Computed values

formula; symmetry; method; result; measured
SnCaSe₂; No. 166; r²SCAN+rVV10; "density 4.91 g cm⁻³; E_compound − E_competing phases 73 meV/atom; atomisation energy per atom 4.11 eV/atom"; -
Hg₂BaSb₂; No. 139; DFT (PBEsol); "density 8.68 g cm⁻³; electronic density of states at the Fermi level N(EF) 0.37 per eV per atom"; -
NbCu₂LiS₄; No. 111; r²SCAN+rVV10; "density 3.65 g cm⁻³; E_compound − E_competing phases 35 meV/atom; atomisation energy per atom 4.50 eV/atom"; -
RbKWO4; C2/m; DFT (PBEsol); density 4.61 g cm⁻³; -
BeYB; No. 187; r2SCAN meta-GGA; "density 4.23 g cm⁻³; E_compound − E_competing phases 137 meV/atom; atomisation energy per atom 4.95 eV/atom; electronic density of states at the Fermi level N(EF) 0.39 per eV per atom"; -
ErTeI; No. 59; vdW-DF-cx; "density 6.44 g cm⁻³; E_compound − E_competing phases 8 meV/atom"; -
Y3AlC; Pm-3m; r²SCAN+rVV10; "density 4.38 g cm⁻³; E_compound − E_competing phases -92 meV/atom; atomisation energy per atom 5.44 eV/atom; electronic density of states at the Fermi level N(EF) 0.09 per eV per atom"; -
CuYPbSe₃; No. 63; r2SCAN meta-GGA; "density 6.80 g cm⁻³; E_compound − E_competing phases -6 meV/atom; atomisation energy per atom 4.26 eV/atom"; CuYPbSe3 (orthorhombic): density 6.9279 g/cm³ (calculated from lattice parameters, X-ray)
SbPSe₃; No. 9; r²SCAN+rVV10; "density 4.80 g cm⁻³; E_compound − E_competing phases 89 meV/atom; atomisation energy per atom 3.00 eV/atom"; -
InMgY; No. 189; r2SCAN meta-GGA; "density 4.97 g cm⁻³; E_compound − E_competing phases -84 meV/atom; atomisation energy per atom 3.27 eV/atom; electronic density of states at the Fermi level N(EF) 0.13 per eV per atom"; -
CuNa₂P; No. 63; r2SCAN meta-GGA; "density 3.01 g cm⁻³; E_compound − E_competing phases -37 meV/atom; atomisation energy per atom 2.83 eV/atom"; -
ScCu₃Cl₆; No. 148; r2SCAN meta-GGA; "density 3.21 g cm⁻³; E_compound − E_competing phases 68 meV/atom; atomisation energy per atom 3.62 eV/atom"; -
CaMgZn; Pnma; DFT (PBEsol); "density 3.01 g cm⁻³; electronic density of states at the Fermi level N(EF) 0.58 per eV per atom"; -
InTl₂Hg₄; No. 166; r2SCAN meta-GGA; "density 11.25 g cm⁻³; atomisation energy per atom 1.16 eV/atom; electronic density of states at the Fermi level N(EF) 0.414 per eV per atom"; -
GaAuMg; No. 189; DFT (PBEsol); "density 9.22 g cm⁻³; electronic density of states at the Fermi level N(EF) 0.28 per eV per atom"; -
SrSiH₆; No. 166; r²SCAN+rVV10; "density 2.63 g cm⁻³; atomisation energy per atom 2.89 eV/atom"; -
NbNa₃O₄; No. 12; r2SCAN meta-GGA; "density 3.99 g cm⁻³; E_compound − E_competing phases 75 meV/atom; atomisation energy per atom 4.99 eV/atom"; NbNa3O4 (form A, monoclinic, C2/m): density 3.84 g/cm³ (X-ray density, Z = 8, X-ray powder diffraction)
Nb3AsCl6; P-6; r²SCAN+rVV10; "density 3.70 g cm⁻³; atomisation energy per atom 4.44 eV/atom"; -
LiN2; I4/mmm; DFT (PBE); "density 1.82 g cm⁻³; E_compound − E_competing phases 122 meV/atom; atomisation energy per atom 4.10 eV/atom; electronic density of states at the Fermi level N(EF) 0.50 per eV per atom"; -
Mg₂BaF₆; No. 123; r²SCAN+rVV10; "density 3.88 g cm⁻³; atomisation energy per atom 5.20 eV/atom"; -
PtNiY₂Sr₆; No. 38; r2SCAN meta-GGA; "density 3.92 g cm⁻³; atomisation energy per atom 3.22 eV/atom"; -
Mg₂SbI; No. 166; r²SCAN+rVV10; "density 4.14 g cm⁻³; E_compound − E_competing phases 40 meV/atom; atomisation energy per atom 2.70 eV/atom"; -
VCu₂LiS₄; No. 111; DFT (PBEsol); density 3.27 g cm⁻³; -
K2RuONI5; Pnma; r²SCAN+rVV10; "density 4.30 g cm⁻³; E_compound − E_competing phases 59 meV/atom; atomisation energy per atom 3.19 eV/atom"; -